First-principles data

crystal	symmetry	system	functional	Drude plasma frequency [eV]
cubic Sc3SiC	Pm-3m	wavelength: 365, thickness: 10	r2SCAN, from the optical spectrum	3.15
hexagonal GaMgTm	P-62m	-	r2SCAN, from the optical spectrum	1.79
rhombohedral TiScN2	R-3m	-	r2SCAN, from the optical spectrum	5.74
orthorhombic Pt3Si2	Cmcm	-	r2SCAN, from the optical spectrum	5.60